Calculated properties

Zn2W3O8 (space group P63mc), temperature: 300 by Boltzmann equation in PET-MAD, on a structure that the potential relaxed and DFT didn't => off-diagonal share of the lattice thermal conductivity at 300 K in an MLIP-based BTE calculation 1.81 %, 4ph share of the total scattering rate of heat-carrying phonons at 300 K (phonon BTE with an ML potential) 4.7 %, phonon mean free path at which the normalized cumulative κ_L reaches 0.5 (BTE with an MLFF, T = 300 K) 74.1 nm, MLIP lattice thermal conductivity in the a direction at 300 K from the phonon BTE 14.74 W/mK, lattice thermal conductivity along the b axis at 300 K from the Boltzmann transport equation with a machine-learning potential 14.74 W/mK, MLIP-based BTE lattice thermal conductivity along c at 300 K 6.96 W/mK
AgGe2SbTe4 (space group R-3m) by r²SCAN => mean atomic volume 28 Å^3/atom
osmium aluminum phosphide (OsAlP) (space group Aea2), (010)-oriented surface by r2SCAN+rVV10 => work function 4.4 eV
Na4Mo3CrSi4B4P16 (space group R3m), temperature: 300 by Boltzmann equation in PET-MAD, on a structure that the potential relaxed and DFT didn't => mean phonon thermal conductivity κ_ph at 300 K from the Peierls-Boltzmann equation with a learned interatomic potential 10.31 W/mK, lattice thermal conductivity along the most conductive direction at 300 K from the Boltzmann transport equation with a machine-learned potential 14.29 W/mK, lowest principal lattice thermal conductivity (LTC) at 300 K from a phonon BTE calculation with a machine learning potential (MLP) 2.34 W/mK, κ_L anisotropy (max/min) at 300 K from the phonon BTE with an ML potential 6.10, isotopically pure mean κ_L at 300 K (MLIP, BTE) 10.95 W/mK, mean relative phonon linewidth at 300 K (BTE, machine-learning potential) 0.58 %